Computed values

HISS run on interstitial O2 in an amorphous In–Ga–Zn oxide with atomic ratio In:Ga:Zn = 1:3:6 (remark: a learned potential made the glass; not checked against measurements, and a related check on crystals missed) finished: standard deviation over sites beside voids of the effective correlation energy U = 0.42 eV
HISS run on interstitial O2 in an amorphous In–Ga–Zn oxide with atomic ratio In:Ga:Zn = 10:1:1 (remark: a learned potential made the glass; not checked against measurements, and a related check on crystals missed) finished: standard deviation over sites beside voids of the effective correlation energy U = 0.42 eV
HISS run on an interstitial O2 molecule in amorphous In-Zn oxide (In:Zn = 5:1) (remark: a learned potential made the glass; not checked against measurements, and a related check on crystals missed) finished: standard deviation over sites beside voids of the effective correlation energy U = 0.46 eV
HSE06 (relaxed in HSE06) run on interstitial O2 in amorphous In-Zn-O (In:Zn = 1:1) (remark: a learned potential made the glass; not checked against measurements, and a related check on crystals missed; the sites that gave a value needn't be typical) finished: standard deviation over sites beside voids of the effective correlation energy U = 0.41 eV
HSE06 (relaxed in HSE06) run on interstitial O2 in an amorphous In–Ga–Zn oxide with atomic ratio In:Ga:Zn = 4:1:1 (remark: a learned potential made the glass; not checked against measurements, and a related check on crystals missed) finished: standard deviation over sites beside voids of the effective correlation energy U = 0.38 eV
HISS run on an interstitial O2 molecule in amorphous InGaZnO4 (remark: a learned potential made the glass; not checked against measurements, and a related check on crystals missed) finished: standard deviation over sites beside voids of the effective correlation energy U = 0.48 eV
r²SCAN run on interstitial O2 in amorphous In-Ga-O (In:Ga = 1:2) (remark: a learned potential made the glass; not checked against measurements, and a related check on crystals missed) finished: standard deviation over sites beside voids of the effective correlation energy U = 0.28 eV
HISS run on interstitial O2 in an amorphous In–Ga–Zn oxide with atomic ratio In:Ga:Zn = 5:1:3 (remark: a learned potential made the glass; not checked against measurements, and a related check on crystals missed; the sites that gave a value needn't be typical) finished: standard deviation over sites beside voids of the effective correlation energy U = 0.29 eV